First-principles data

compound	case	functional	remark	stable defect charge at E_F − E_V = 0, with E_V that of a-InGaZnO4 [e]	stable charge state at the CBM of amorphous InGaZnO4 [e]
a-SiO2/a-InGaZnO4 interface with a nearby oxygen vacancy	within non-crystalline SiO2, 1.6 Å from interface no. 1	TASK	one site in one model; shallow levels aren't counted	2	0.00
near-interfacial V_O defect containing 2 added H atoms, a-Al2O3 on a-InGaZnO4	within non-crystalline Al2O3, 1.2 Å from interface no. 1	HISS	one site in one model; shallow levels aren't counted; the passivant doesn't stay bonded at the defect; includes a wider rearrangement of the stack; its depth differs with its charge	4	2